First-principles data

Task: estimate the DFT-r2SCAN result for an O atom (bonded to 2 In and 1 Ga; 2.86 Å from the defect) at an O vacancy (charge 0; the missing O was bonded to 2 Ga and 1 Zn; nearest metals Ga at 1.1 Å, Zn at 2.1 Å, Ga at 2.8 Å, Ga at 3.0 Å and Ga at 3.2 Å) in amorphous InGaZnO4 (remark: not checked against measurements; a learned potential made the glass; with the core hole its sign may differ).
Answer: initial-state ΔBE(O 1s) vs. the O mean in the defect-free film 0.02 eV and O 1s BE shift (initial state only, same atom, defective minus pristine) 0.02 eV

Task: estimate the RPBE//rev-vdW-DF2 result for CCCC* → CCC* + C* on the Ni-terminated δ-Ni2Si(100) surface (b < a < c) (remark: not checked against measurements).
Answer: ΔE_rxn (species adsorbed separately) 0.92 eV

Q: What does DFT-PBEsol give for the band of the antisymmetric C-H stretch of CH3 bonded to Si (6 modes per cell) at the reacting site after the step O-H* + SiMe3(NMe2) → O-SiMe3* + HNMe2 on (0001) face of 4H-SiC with each surface silicon capped by a single OH group (1.0 nm² cell) (remark: not checked against measurements; an idealized termination; the product may have lower forms)?
A: The surface-normal component of the infrared intensity per cell is 4.4 km/mol.

Task: estimate the HSE06 (partly with r²SCAN force constants) + T-matrix and Boltzmann transport result for Fe on In's site in zinc-blende InP (space group F-43m) (neutral, 5 unpaired electrons, 1e20 defects/cm³) (remark: the same calculation in r2SCAN missed its lab check; leaves out scattering by the defect's spin or reorientation).
Answer: lattice thermal conductivity κ_L at 200 K 57.5 W/mK, lattice thermal conductivity κ_L at 400 K 31.0 W/mK and lattice thermal conductivity κ_L at 600 K 20.6 W/mK

Q: What does r²SCAN-D4//ωB97X-D3(BJ) give for SH⁻ formation from La(SH)3 by gas-phase DEA with loss of neutral La(SH)2 (remark: not checked against measurements)?
A: The 0 K thermochemical threshold energy is 1.76 eV.

Q: What does rev-vdW-DF2//r²SCAN+rVV10 give for the reaction C4H12NOSi* + H2O → C4H13NOSi + OH* at a full inhibitor layer of bis(dimethylamino)dimethylsilane (bound by SiMe2(NMe2)2 + H* → SiC4H12N* + C2H7N; 1.4 per nm²) on Cu2O(100) with a bridging OH density of 5.6 nm⁻², as a model of the native oxide on Cu (1.43 nm² cell) (remark: r2SCAN+rVV10 missed its lab check on layers' densities and losses)?
A: The adsorbed-product state energy with respect to the isolated reactants is 0.76 eV, the ΔE_rxn (separated reactants → separated products) is 0.71 eV and the energy cost of desorbing the volatile by-product is -0.04 eV.

Q: What does CCSD(T)//ωB97X-D3(BJ) give for InH(NH2) → In(NH2) + H (gas phase) (remark: not checked against measurements)?
A: The bond dissociation energy D_0 is 1.01 eV.

Q: What does optB88-vdW//r²SCAN+rVV10 give for the reaction O-H* + GeH4 → O-GeH3* + H2 on amorphous SiO2 with 4.1 OH/nm² (1.45 nm² cell) (remark: r2SCAN+rVV10 missed its lab check on barriers; one patch of a glass that a learned potential made; the adsorbed and transition states count from slightly different forms of the surface; the slab has a lower form)?
A: The activation barrier from the adsorbed state is 1.61 eV.

Q: What does PBE0-D3(BJ)//ωB97X-D3(BJ) give for gaseous IrCp(OH2)⁻ (quartet, in loosely held pieces, anion of: aqua(cyclopentadienyl)iridium)?
A: The electronic energy of the doublet relative to the quartet is 0.22 eV.

Task: estimate the RPBE//rev-vdW-DF2 result for the reaction Al(CH3CH(CH2)CH3)3Cl* → Al(CH3CH(CH2)CH3)2Cl* + CH3CH(CH2)CH3* on Al/Rh-terminated RhAl(110) (remark: this method puts whole depositions too far uphill; an adsorbate has partly split).
Answer: ΔE_rxn (species adsorbed separately) -0.71 eV

Q: What does DFT-PBEsol give for Ge(Ru) in Ru (ruthenium metal) (remark: this method missed its lab check)?
A: The P_min, lowest principal value of the elastic dipole tensor P_ij (P > 0 for expansion) is 1.1 eV, the median of the three elastic dipole tensor eigenvalues (positive when the crystal tends to expand) is 1.1 eV and the highest principal component of the elastic dipole tensor, P_max (positive for expansion of the host) is 3.9 eV.

Task: estimate the RPBE on rescaled PBEsol geometries result for a freestanding 0.45-nm-diameter nanowire oriented along the [0001] direction of Co (cobalt metal) (space group P63/mmc) (6 atoms per repeat).
Answer: largest atomic moment, m_max 2.01 μ_B and summed site magnetic moments Σm_i per 6-atom cell 12.06 μ_B

Task: estimate the PBEsol ΔSCF on r²SCAN+rVV10 geometries result for a Hf atom (in C6H18HfN3; bonded to 3 N, and to N and 2 O of the surface) of the adsorbed product of the step N-H* + Hf(NMe2)4 → N-Hf(NMe2)3* + HNMe2 on aminated monoclinic HfO2(001), with 3.8 bridging NH2 and 3.8 bridging OH per nm² (coverage 0.95 per nm²) (remark: its lab check passed, but had no case like this; the surface is metastable, as it has a lower form; the product may have lower forms; less sure for a transition metal in a compound).
Answer: Hf 4f7/2 binding energy shift relative to the substrate peak -0.89 eV

Q: What does rev-vdW-DF2 give for the reaction Pt(acac)2* + H* → Pt(acac)* + Hacac* on Si-terminated PtSi(011) (axes b < a < c) (Hacac: acetylacetone (enol), acac: acetylacetonate) (remark: this method missed its lab check; a much lower path may exist; DFT didn't follow the whole path)?
A: The activation barrier from reactants adsorbed at infinite separation is 1.23 eV.

Task: estimate the ωB97M-V/SMD//B3LYP-D4 with 12 explicit outer waters result for the aqueous equilibrium [Zn(NH3)2(H2O)4]²⁺ ⇌ [Zn(NH3)2(OH)(H2O)2]⁺ + H2O + H⁺ (remark: this method missed its lab check; the method's mean absolute error on like measurements is 1.6 log units).
Answer: −log₁₀ K_a (T = 25 °C) 8.9 and standard Gibbs free energy of reaction at 25 °C 50.8 kJ/mol

Q: What does DFT-PBEsol give for polar orthorhombic (Pca21) ZrO2 with Sc on 6.25% of the cation sites and Mo on 3.12% of the cation sites (stress-free, one quasi-random Zr29Sc2MoO64 cell, single domain, axis 1 the long one and 3 along the polarization as counted from fluorite) (remark: not checked against measurements)?
A: The piezoelectric tensor element e33 is -1.78 C m⁻², the piezoelectric tensor element e31 is -2.15 C m⁻², the piezoelectric tensor element e32 is -2.05 C m⁻², the piezoelectric tensor element e15 is -0.33 C m⁻² and the piezoelectric tensor element e24 is 0.79 C m⁻².